Computed values

* dissociative electron capture by gaseous CoF(NH$_2$) to give Co(NH$_2$) + F⁻: ωB97M-V//ωB97X-D3(BJ) (remark: not checked against measurements; spin-contaminated) thermochemical threshold E$_{th}$(0 K) 1.98 eV
* monoclinic hafnium oxide (P2$_1$/c), C in an interstitial position, total spin moment of 1 μB in the +3 charge state and 0 μB in the +2 charge state, with a metastable structure in the +3 charge state: HISS + one-dimensional multiphonon theory with HSE06 coupling (remark: one charge is never the lowest (negative U); the host also self-traps holes; the repulsion is overstated; such values missed their lab check badly, and real capture can be far faster) direct multiphonon hole capture cross-section at room temperature, charge state +2 8.3e-20 cm²
* K/1T-PtS$_2$ monolayer with one upper-face S monovacancy (one K atom, no substrate): RPBE on r2SCAN+rVV10 geometries (remark: the same calculation in r2SCAN+rVV10 missed its lab check) E$_{sheet}$ + E$_{free}$ atom − E$_{sheet}$+atom at the most stable site 2.40 eV, energy of the transition state for crossing the sheet, with the free atom as zero 2.74 eV, energy of the most strongly bound site measured from the adatom state on the pristine sheet -0.74 eV, relative energy of the pass-through transition state (zero: adatom on pristine sheet) 4.39 eV
* SiH3(NMe2) adsorbed on a free monolayer of WS2, molecularly adsorbed at 0.72 per nm²: HSE06-D3//r2SCAN+rVV10 (remark: not checked against measurements) adsorption energy (negative if bound) -0.66 eV
* F_Si in TiSi(210) (Si/Ti-terminated, site depth 5.0 Å), axes b < c < a, F relaxes off the site: RPBE on rescaled rev-vdW-DF2 geometries (remark: the same calculation in rev-vdW-DF2 missed its lab check on pure metals) formation energy of substitutional F on the Si site relative to HF(g) − 1/2 H$_2$(g) and Si(s) 1.78 eV
* amorphous In-Ga-Zn-O (In:Ga:Zn = 2:3:1), Ga atom (neighbours O at 1.84, 1.85 and 1.96 Å; nearest metal Ga at 2.88 Å; 1.8 Å from the defect) with the most spin in its sphere at an O vacancy (charge +1; the missing O was bonded to 1 In and 2 Ga; nearest metals Ga at 1.8 Å, In at 2.3 Å, Ga at 2.6 Å, Ga at 3.4 Å and Ga at 3.8 Å): HSE06 on r2SCAN geometries (remark: a learned potential made the glass; this form is never the stable one in HSE06) l = 0 component of the spin population in the atom's PAW augmentation sphere 0.130 electrons, on-site p spin magnetisation within the PAW radius 0.101 electrons, local d spin magnetization in the PAW sphere 0.007 electrons
* an isolated pair of neutral Sc and Pt atoms, lowest electronic state found, spin-unrestricted: scalar-relativistic r2SCAN expectation value of the total spin-squared operator S² at r = 0.7 Å 0.77, expectation value of the total spin-squared operator S² at r = 0.8 Å 0.76, expectation value of the total spin-squared operator S² at r = 0.9 Å 0.76, expectation value of the total spin-squared operator S² at r = 1 Å 0.76, expectation value of the total spin-squared operator S² at r = 1.1 Å 0.76, expectation value of the total spin-squared operator S² at r = 1.2 Å 0.76
* beta-silicon nitride (P6$_3$/m), vacancy-assisted diffusion of substitutional S on N sites, path: the lowest for long-range travel, charge +2: PBEsol (remark: a rival form or path lies close; not checked against measurements) minimum eigenvalue of ΔP$_{ij}$ = P$_{ij}$(saddle) − ⟨P$_{ij}$(ground state)⟩, averaged over orientations, P being the elastic dipole tensor (positive for expansion) -12.4 eV, middle eigenvalue of ΔP = P$_{saddle}$ − ⟨P$_{ground}$ state⟩, with ⟨ ⟩ the average over orientations (positive for lattice expansion) -5.8 eV, ΔP$_{max}$, largest principal elastic dipole of the transition state after subtracting the orientation-averaged ground-state dipole (positive for dilatation of the crystal) 29.5 eV
* Mo(CH$_2$CHCH$_2$)(CO)* fragmentation step giving Mo(CH$_2$CHCH$_2$)* + CO* on an Mo(321) slab: rev-vdW-DF2 (remark: this method puts whole depositions too far uphill) energy change of the surface reaction, each species adsorbed on its own 0.36 eV
* β-Ga$_2$O$_3$(010), hydroxylated, terminal OH 5.8 nm⁻², bridging OH 5.8 nm⁻², reaction O-GaMe2* + O → O-GaMe(CH2)* + OH (hydrogen abstraction by a radical; following O-H* + GaMe3 → O-GaMe2* + CH4; the grafted Ga is bonded to one O and one OH of the surface), 1.37 nm² surface cell: rev-vdW-DF2//r2SCAN+rVV10 (remark: not checked against measurements) E$_{ads}$ before reaction (negative = bound) -0.68 eV, reaction energy from separated reactants to separated products -0.38 eV
* aqueous-phase complexation reaction Ti(OH)$_4$(H$_2$O)$_2$ + HSO$_4$⁻ + H⁺ ⇌ TiO(SO$_4$)(H$_2$O)$_4$ + H$_2$O, ligand, in any protonation state: sulfate: r2SCAN-D4/SMD//B3LYP-D4 with no outer waters and a literature proton hydration energy (remark: not checked against measurements, and ωB97M-V/SMD's mean absolute error on binding constants is 8.1 log units) log K value for the reaction at 25 °C 6.2
* one HF molecule on free-standing graphene with a six-atom hole (one ring) whose 6 rim atoms are replaced by O, at the transition state for passing through: r2SCAN+rVV10 (remark: within the noise) real wavenumber along the path with the sheet held still 55 cm-1
* amorphous In-Ga-Zn-O (In:Ga:Zn = 3:1:2), O atom (neighbours Ga at 1.84 Å (which has 5 O), Zn at 1.93 Å (4 O), In at 2.12 Å (6 O); 2.38 Å from the defect) at interstitial H (charge 0; as H on metal; nearest metals Zn at 1.7 Å, Zn at 1.9 Å, In at 2.7 Å, Ga at 3.1 Å and In at 3.3 Å): r²SCAN (remark: a learned potential made the glass; the structure isn't a minimum in HSE06; this form is never the stable one in HSE06) ¹⁷O Fermi contact term -21.8 MHz, principal ¹⁷O HFCC (smallest in magnitude) -3.5 MHz, principal ¹⁷O hyperfine coupling constant of intermediate magnitude -3.6 MHz, ¹⁷O HFC tensor principal value of greatest magnitude -58.3 MHz
* wurtzite BeO (P63mc), interstitial Si: r2SCAN with HSE06 band edges (remark: a lower state may be missing; not converged with the cell's size; an unsure finite-size correction; the host's gap may be too narrow) (−4/−2) level relative to the valence band maximum 7.53 eV, (−4/−2) level's depth below the conduction band minimum 2.04 eV
* H-passivated Ge(111), neutral Sn atom on Ge's site, 1.25 nm² surface cell: r2SCAN+rVV10 average bond length between Sn in the outermost atomic layer and its host neighbors 2.58 angstrom, average tin–host bond length (tin in the second atomic layer) 2.58 angstrom, d$_{mean}$ of the Sn–host bonds, Sn in the 3rd atomic layer 2.59 angstrom, mean length of the Sn atom's bonds to the host (in the fourth atomic layer) 2.58 Å, mean length of the Sn atom's bonds to the host (in the eighth atomic layer) 2.58 Å
* RhCp adsorbed on Rh(211): rev-vdW-DF2 (remark: this method missed its lab check) reaction energy of formation from solid rhodium, gaseous CH$_4$ and gaseous H$_2$ 3.76 eV
* reaction Ir(CH2CHCHCH2)Cp(g) + 18 HCOOH(g) → Ir(s) + 27 CO(g) + 29/2 H2(g) + 9 H2O(g): RPBE//rev-vdW-DF2 (remark: this method missed its lab check, putting depositions too far uphill) ZPE-uncorrected reaction energy (electronic energies only) 22.73 eV, ΔG at 200 °C with each gas at 1 bar -3.04 eV, ΔG at 300 °C with each gas at 1 bar -7.48 eV, ΔG at 400 °C with each gas at 1 bar -11.94 eV
* Al$_5$W (P6$_3$22), geometry optimized at the r²SCAN level: HSE06 ρλ along the a axis at constant λ 23.5 ×10⁻¹⁶ Ω m², (ρ₀λ)_c, constant mean free path 30.2 ×10⁻¹⁶ Ω m², constant-mean-free-path ρλ (harmonic mean over the three principal axes) 25.3 ×10⁻¹⁶ Ω m²
* an isolated pair of neutral Cl and Cr atoms, lowest electronic state found, positive if the Cr end is positive: scalar-relativistic r2SCAN electric dipole moment at an internuclear distance of 1.1 Å 0.78 D, electric dipole moment at an internuclear distance of 1.2 Å 1.11 D, electric dipole moment at an internuclear distance of 1.3 Å 1.40 D, electric dipole moment at an internuclear distance of 1.4 Å 1.59 D, electric dipole moment at an internuclear distance of 1.5 Å 1.79 D, electric dipole moment at an internuclear distance of 1.6 Å 2.05 D
* alpha-quartz silica, F in an interstitial position next to Sn incorporated on the Si sublattice, charge 0, spin 1/2, about C1 symmetry, nucleus: Si with 4 O at 1.59 to 1.68 Å, 1.68 Å from the atom with the most spin: r2SCAN on HSE06 geometries (remark: HSE06, which gave the structure, may spread the hole too far; the isotropic part lacks core polarization) ²⁹Si isotropic hyperfine coupling constant 24.9 MHz, ²⁹Si anisotropic hyperfine parameter b (with A∥ = a + 2b) -0.53 MHz
* cation-substituted wurtzite AlN with 25 Mg and 25 Zr atoms per 100 cation sites and the dopants filling whole columns normal to the basal plane, fully relaxed Al$_{24}$Mg$_{12}$Zr$_{12}$N$_{48}$ supercell: r2SCAN+rVV10 (Z*$_{11}$ + Z*$_{22}$)/2 of N, mean, with axis 3 along c -2.74 e, mean transverse (Born) effective charge Z*$_T$ of N for displacement and polarization along c -3.00 e
* amorphous In-Ga-Zn-O (In:Ga:Zn = 4:2:3), Zn atom (bonded to 4 O at 1.89 to 2.02 Å), defect-free quenched configuration #6: LAK on r2SCAN geometries (remark: such values missed their lab check; a learned potential made the glass) C_Q(⁶⁷Zn) -12.9 MHz
* a free-standing (110) film of 8 cation layers cut from polar orthorhombic (Pca21) ZrO2, polar axis c, with 1 HF taken up on each face per 37 Å² cell: one-shot HSE06 on r2SCAN+rVV10 orbitals and geometries (remark: not checked against measurements; sensitive to the arrangement of H) ionisation energy change ΔIE from the bare film (bulk band-edge reference, two-face average) 1.42 eV
* dissociative electron capture by gaseous LaFCl$_2$ to give LaCl$_2$ + F⁻: B2GP-PLYP-D3(BJ)//ωB97X-D3(BJ) (remark: not checked against measurements) thermochemical threshold E$_{th}$(0 K) 3.31 eV